| compound | space group | functional | result |
|---|---|---|---|
| ScAlSe₂O₆F₂ | Pm, no. 6 | DSH | calculated smallest direct gap 7.001 eV |
| PNO | Cc | PET-MAD-S 1.6 (machine-learned potential) | volume 12.6 Å³ per atom |